We ran r2SCAN+rVV10 on Rb2GeBr2Cl4 [I4/mmm, No. 139] and found that its valence-band separation Ev1 − Ev2 is 0.00 eV.
We ran r²SCAN on CsGa3(SeO3)2F6 [P63mc] and found that its valence-band separation Ev1 − Ev2 is 0.00 eV.
When ordered Mg0.4Hg0.2Zn0.4Se [I-4m2, No. 119] is calculated with r2SCAN+rVV10, the valence-band separation Ev1 − Ev2 is 0.00 eV.
When Tl3PaTe4 [Cmmm] is calculated with r2SCAN+rVV10, the valence-band separation Ev1 − Ev2 is 0.72 eV.
We ran r2SCAN+rVV10 on RbCd4AsP2 [R-3m, No. 166] and found that its valence-band separation Ev1 − Ev2 is 0.00 eV.
When C10H18Cl2O2 [P21, No. 4] is calculated with r2SCAN+rVV10, the valence-band separation Ev1 − Ev2 is 0.00 eV.
When SrTa2S6 [C2/m, No. 12] is calculated with r2SCAN+rVV10, the valence-band separation Ev1 − Ev2 is 0.58 eV.
We ran r2SCAN+rVV10 on C10H8Cl2N2O2 [Cc, No. 9] and found that its valence-band separation Ev1 − Ev2 is 0.00 eV.
We ran r²SCAN on SrCa5S6 [C2/m] and found that its valence-band separation Ev1 − Ev2 is 0.00 eV.
When C2H3Cl3 [Pnma, No. 62] is calculated with r2SCAN+rVV10, the valence-band separation Ev1 − Ev2 is 0.00 eV.
When TlSrIO6 [P-31c] is calculated with r²SCAN, the valence-band separation Ev1 − Ev2 is 0.00 eV.
We ran r²SCAN on LiNbO3 [P21/c, No. 14] and found that its valence-band separation Ev1 − Ev2 is 0.00 eV.